Simulation summary

Sn5Zn3 (Pmmm) was studied in PBEsol (remark: doubtful), where its density of states N(E) averaged over approximately EF ± 0.2 eV equals 0.403 states/eV per atom.
Within WC, AuAg6 (R-3m) (at 10 GPa) is found to have a density of states N(E) averaged over approximately EF ± 0.2 eV of 0.268 states/eV per atom.
ZnLiSr2Ba2 (Amm2) was studied in r2SCAN, where its density of states N(E) averaged over approximately EF ± 0.2 eV equals 1.137 states/eV per atom.
SnNi6Sr2 (C2/m) was studied in r2SCAN, where its density of states N(E) averaged over approximately EF ± 0.2 eV equals 0.853 states/eV per atom.
Within rev-vdW-DF2, AlCuAgPt (Pmmm) is found to have a density of states N(E) averaged over approximately EF ± 0.2 eV of 0.376 states/eV per atom and a mean Fermi velocity ⟨vF⟩ of 7.058 10⁵ m/s.
Al3CuIn3Ge2 (P-62m) was studied in r2SCAN, where its density of states N(E) averaged over approximately EF ± 0.2 eV equals 0.406 states/eV per atom.
Ni2Pt5Co2Pd (P2/m) (+2% [100] uniaxial strain, lateral dimensions fixed) was studied in vdW-DF2, where its density of states N(E) averaged over approximately EF ± 0.2 eV equals 1.236 states/eV per atom, its spin polarization ratio near the Fermi energy equals -48.22 % and its max. atomic spin moment ms equals 1.838 μ_B.
Within PBEsol, Fe3SiO (Cmcm) is found to have a density of states N(E) averaged over approximately EF ± 0.2 eV of 1.043 states/eV per atom, a spin polarization ratio near the Fermi energy of -48.79 % and a max. atomic spin moment ms of 1.922 μ_B.
Within PBEsol, V2NbTaS6 (R3) is found to have a density of states N(E) averaged over approximately EF ± 0.2 eV of 0.502 states/eV per atom.
HfGe (Immm) was studied in vdW-DF3-opt1, where its density of states N(E) averaged over approximately EF ± 0.2 eV equals 0.858 states/eV per atom and its mean Fermi velocity ⟨vF⟩ equals 3.693 10⁵ m/s.
Ti2TaSiC4 (P3m1) (under biaxial strain of -3% in the (10-10) plane) was studied in AM05, where its density of states N(E) averaged over approximately EF ± 0.2 eV equals 0.273 states/eV per atom.
Within PBEsol+SOC, Pd3LaB (Pm-3m) is found to have a density of states N(E) averaged over approximately EF ± 0.2 eV of 0.865 states/eV per atom.